DFT results

formula	space group	case	functional	result	expt.
Hf3SiO8	P-43m	-	r²SCAN+rVV10	atomic volume 10.3 A^3/atom	-
AgFeMo2O8 (silver iron molybdenum oxide)	C2/m	-	r²SCAN+rVV10	largest atomic magnetic moment 3.89 μ_B; μ_0M 0.00 T; energy gain of the FM state over the most stable alternative spin configuration -10 meV per magnetic atom	-
Ni16P32Se	R3	no spin	r2SCAN	atomic volume 13.7 A^3/atom	-
PdRhO2 delafossite	-	(01-12) surface plane	r2SCAN	surface energy γ 1.23 J m⁻²	-
calcite-type vanadium borate	-	-	r²SCAN+U	mass density 4.05 g/cm^3; energy relative to the most stable decomposition products -41 meV atom⁻¹	-
intermetallic Y2AgZn16	R3m	(0001) surface plane	r2SCAN	surface energy γ 1.15 J m⁻²	-
Cu2Mn3O8 (copper manganese oxide)	C2/m	-	r²SCAN+U	mass density 5.32 g/cm^3; energy relative to the most stable decomposition products 12 meV atom⁻¹	density = 5.23 g/cm³ (monoclinic, single crystal, directly measured density, not X-ray)
Sr6ScAl(BO3)6	R-3	-	r2SCAN	ion-clamped dielectric constant (r²SCAN) 3.07	-
Sb2PSe2	C2/m	-	r²SCAN+D4	magnetization M 0.00 μB/atom	-
Sc5Ga2Sb	I4/mcm	-	r2SCAN	shear elastic modulus 44 GPa; Young's modulus of elasticity 111 GPa	-
Cs2LiAsO4	Cmc2_1	-	r2SCAN	depth of the in-gap state of the self-trapped hole 2.24 eV; self-trapping energy E_ST of a hole 0.82 eV	-
cubic Laves phase ScAl2	-	-	r²SCAN+rVV10	ΔH_f -0.53 eV atom⁻¹	formation enthalpy = -141.6 kJ/mol (reaction calorimetry)